Computed values

Q: What does GGA-PBEsol give for RuTaCN [R3m, no. 160] (lattice fixed to that of TaTiCN)?
A: The mean distance to the nearest neighbour is 2.029 Å and the mean distance from the Ru site to its 6 nearest neighbours is 2.207 Å.

Q: What does GGA-PBE give for GaInSc$_2$O$_6$ [Cm, no. 8] (ε = +1.5% along [010], all other strain components zero)?
A: The mean distance to the nearest neighbour is 1.994 Å, the shortest distance from In to its first shell of neighbours is 2.049 Å and the longest distance from In to its first shell of neighbours is 2.306 Å.

Q: What does GGA-PBE give for Ti$_5$SiN$_8$ [R$\bar{3}$m, no. 166] (lattice fixed to that of Ge$_5$SiN$_8$)?
A: The mean distance to the nearest neighbour is 1.917 Å and the mean distance from the Ti site to its first shell of neighbours is 1.982 Å.

Q: What does GGA-PBEsol give for MoZrN$_2$ [P$\bar{6}$m2, no. 187] (+1.5% (0001) biaxial strain, out-of-plane dimension fixed)?
A: The mean distance to the nearest neighbour is 2.210 Å, the shortest distance from Mo to its first shell of neighbours is 2.165 Å and the longest distance from Mo to its first shell of neighbours is 2.165 Å.

Q: What does GGA-PBEsol give for Sn$_4$SrBa$_3$O$_{12}$ [Pmm2, no. 25] (ε = +2.4% along [100], all other strain components zero)?
A: The mean distance to the nearest neighbour is 2.196 Å, the shortest distance from Sr to its first shell of neighbours is 2.610 Å and the longest distance from Sr to its first shell of neighbours is 3.219 Å.

Task: estimate the GGA-PBEsol result for IrMn$_3$ [P6$_3$/mmc, no. 194] (+1.6% (11$\bar{2}$0) biaxial strain, out-of-plane dimension fixed).
Answer: mean distance to the nearest neighbour 2.445 Å, shortest distance from Mn to its first shell of neighbours 2.404 Å and longest distance from Mn to its first shell of neighbours 2.751 Å

Task: estimate the GGA-PBEsol result for a 2D slab of PbCdO$_2$ (+1% in-plane biaxial strain).
Answer: mean distance to the nearest neighbour 2.229 Å, height between the outermost atoms 1.629 Å, shortest distance from Pb to its first shell of neighbours 2.363 Å and longest distance from Pb to its first shell of neighbours 2.363 Å

Task: estimate the GGA-PBE result for Sr2ZrTiO6 [P4/mmm] (on the lattice of Ba2ZrTiO6).
Answer: mean distance to the nearest neighbour 2.192 Å and mean distance from the Sr site to its 12 nearest neighbours 2.929 Å

Task: estimate the GGA-PBEsol result for Al$_{10}$MoW [P312, no. 149] (+2% (0001) biaxial strain, out-of-plane dimension fixed).
Answer: mean distance to the nearest neighbour 2.757 Å, shortest distance from W to its first shell of neighbours 2.755 Å and longest distance from W to its first shell of neighbours 2.875 Å

Q: What does GGA-PBEsol give for MoP (molybdenum monophosphide) [P6$_3$/mmc, no. 194] (ε = +3% along [1$\bar{1}$00], all other strain components zero)?
A: The mean distance to the nearest neighbour is 2.453 Å, the shortest distance from P to its first shell of neighbours is 2.448 Å and the longest distance from P to its first shell of neighbours is 2.477 Å.

Task: estimate the GGA-PBE result for Na$_2$SeO$_4$ (disodium selenate) [Fddd, no. 70] (ε = +2.4% along [001], all other strain components zero).
Answer: mean distance to the nearest neighbour 1.893 Å, shortest distance from O to its first shell of neighbours 1.678 Å and longest distance from O to its first shell of neighbours 1.678 Å

Task: estimate the r²SCAN result for In2PSb [P3m1] (on the lattice of In2AsSb).
Answer: mean distance to the nearest neighbour 2.682 Å and mean distance from the P site to its 4 nearest neighbours 2.672 Å

Task: estimate the GGA-PBEsol result for Cu$_5$Ag$_2$Mn$_3$ [P4/mmm, no. 123] (+1.6% (001) biaxial strain, out-of-plane dimension fixed).
Answer: mean distance to the nearest neighbour 2.596 Å, shortest distance from Mn to its first shell of neighbours 2.552 Å and longest distance from Mn to its first shell of neighbours 3.147 Å

Q: What does GGA-PBE give for Sn$_2$Cu$_3$Ag$_2$Pd [Pm, no. 6] (strained +4.5% in shear between [010] and [001])?
A: The mean distance to the nearest neighbour is 2.745 Å, the shortest distance from Pd to its first shell of neighbours is 2.764 Å and the longest distance from Pd to its first shell of neighbours is 3.038 Å.

Task: estimate the GGA-PBEsol result for Ge$_2$CO$_6$ [C2, no. 5] (strained +3% in shear between [010] and [100]).
Answer: mean distance to the nearest neighbour 1.546 Å, shortest distance from O to its first shell of neighbours 1.392 Å and longest distance from O to its first shell of neighbours 1.740 Å

Q: What does GGA-PBEsol give for Cd$_6$Se$_5$Te [R3, no. 146] (ε = +3% along [0001], all other strain components zero)?
A: The mean distance to the nearest neighbour is 2.674 Å, the shortest distance from Te to its first shell of neighbours is 2.804 Å and the longest distance from Te to its first shell of neighbours is 2.821 Å.

Task: estimate the GGA-PBE result for Hg$_2$CdSeTe$_2$ [P3m1, no. 156] (strained +1.8% in shear between [1$\bar{1}$00] and [11$\bar{2}$0]).
Answer: mean distance to the nearest neighbour 2.789 Å, shortest distance from Hg to its first shell of neighbours 2.719 Å and longest distance from Hg to its first shell of neighbours 2.861 Å

Q: What does PBE+D3(BJ) give for rhombohedral antimony(III) iodide [R$\bar{3}$, no. 148] (+1% (0001) biaxial strain, out-of-plane dimension fixed)?
A: The mean distance to the nearest neighbour is 3.020 Å, the shortest distance from I to its first shell of neighbours is 3.020 Å and the longest distance from I to its first shell of neighbours is 3.061 Å.

Task: estimate the GGA-PBE result for Al$_4$P$_2$AsSb [Cm, no. 8] (lattice fixed to that of Ga$_4$P$_2$AsSb).
Answer: mean distance to the nearest neighbour 2.439 Å and mean distance from the Al site to its 4 nearest neighbours 2.492 Å

Q: What does r²SCAN give for NaNO$_3$ (nitrate of soda) [R3m, no. 160] (lattice fixed to that of AgNO$_3$)?
A: The mean distance to the nearest neighbour is 1.503 Å and the mean distance from the Na site to its 9 nearest neighbours is 2.627 Å.

Q: What does GGA-PBE give for Ca3PbF8 [P4/mmm] (+3.6% shear strain between [110] and [001])?
A: The mean distance to the nearest neighbour is 2.395 Å, the shortest distance from F to its first shell of neighbours is 2.382 Å and the longest distance from F to its first shell of neighbours is 2.833 Å.

Task: estimate the r²SCAN result for Al$_2$Ga$_3$InN$_6$ [Cm, no. 8] (+2% (001) biaxial strain, out-of-plane dimension fixed).
Answer: mean distance to the nearest neighbour 1.950 Å, shortest distance from Ga to its first shell of neighbours 1.928 Å and longest distance from Ga to its first shell of neighbours 2.032 Å

Q: What does GGA-PBE give for La2PN [P4/mmm] (on the lattice of Y2PN)?
A: The mean distance to the nearest neighbour is 2.663 Å and the mean distance from the La site to its 6 nearest neighbours is 2.668 Å.

Q: What does GGA-PBE give for ZnMgO$_2$ [P4/mmm, no. 123] (ε = -2.4% along [110], all other strain components zero)?
A: The mean distance to the nearest neighbour is 2.098 Å, the shortest distance from Zn to its first shell of neighbours is 2.098 Å and the longest distance from Zn to its first shell of neighbours is 2.150 Å.